At the r2SCAN level, MoP (P-6m2) shows a density of states within about 0.2 eV of the Fermi level of 0.381 states/eV per atom and a mean Fermi velocity of 6.266 10⁵ m/s. At the PBE+U level, CsNiBF6 (Imma) shows an energy of formation of -2.60 eV per atom. At the r2SCAN level, Hf2WMoN4 (P4mm, no. 99) shows a volume of 10.9 Å³ per atom. At the AM05 level, cubic strontium fluoride (under biaxial strain of +2.4% in the (110) plane, other dimensions fixed) shows an energy relative to the unstrained cell of 8.425 meV/atom and a mean in-plane stress, positive in tension of 3.307 GPa. At the PET-OMAD-S (machine-learned potential) level, HfVRe (Imma) shows an energy of formation of -0.35 eV per atom. According to PBE, Rb2Li2TeSe3 (P3m1, no. 156) (pressure: 0.5 GPa) has a lattice constant a of 5.030 Å, a lattice constant c of 11.62 Å, a density of 3.583 g/cm³ and a mean distance to the nearest neighbour of 2.894 Å. According to PBEsol, L10 CoPt (P4/mmm, no. 123) (remark: without LO-TO splitting) has a top optical phonon of 225 cm⁻¹. According to PBEsol, GaAlNP (P3m1, no. 156) (pressure: 1.5 GPa) has a volume of 15.3 Å³ per atom. At the LDA level, Sr2HfRuO6 (P4/mcc, no. 124) shows a density of states within about 0.4 eV of the Fermi level of 0.425 states/eV per atom and an energy relative to the I4/m order of 15.85 meV/atom. According to MS2, Cr2WMoN4 (P3m1) (+0.8% biaxial strain in the (0001) plane) has a density of states within about 0.4 eV of the Fermi level of 0.606 states/eV per atom. At the PBE level, La2Au4CdGe (R-3m, no. 166) (remark: doubtful: the k-mesh, or the interpolation on it, may be too coarse) shows a density of states within about 0.2 eV of the Fermi level of 0.465 states/eV per atom. According to LDA, AsGaSe2Te (R3m, no. 160) has a density of states at the Fermi level of 0.088 states/eV per atom.